DFT results

At the DFT-r2SCAN level, an O atom (bonded to 2 In, 1 Ga and 1 Zn; to 1 In, 1 Ga and 1 Zn without the defect; 3.36 Å from the defect) at interstitial H (charge -1; as a hydroxyl; nearest metals Zn at 2.6 Å, In at 2.6 Å, In at 2.7 Å, Ga at 3.0 Å and In at 3.4 Å) in amorphous InGaZnO4 (cooled at 270 K/ps) (remark: not checked against measurements; a learned potential made the glass; metals trap two of the electrons, and in HSE06 such forms are almost never as stable as charge +1; without the cell's charged background, about 0.2 eV higher per unit of positive charge; with the core hole its sign may differ) shows a ΔEB(O 1s, initial state) with respect to the pristine-film O average of -0.02 eV and an initial-state chemical shift of the O 1s XPS binding energy from the same atom's defect-free value of 0.23 eV.